DFT results

r²SCAN with HSE06 band edges run on delafossite AgInO2 [R-3m], Mg on In's site finished: no. of unpaired electrons for defect charge 0 = 1, no. of unpaired electrons for defect charge -1 = 0.00
r²SCAN+rVV10 with HSE06 band edges run on sodium dipotassium citrate (C6H5K2NaO7) [P-1, #2], N_O center, site 2i at 0.41 0.09 0.2 finished: no. of unpaired electrons for defect charge +1 = 0.00, no. of unpaired electrons for defect charge 0 = 1, no. of unpaired electrons for defect charge -1 = 0.00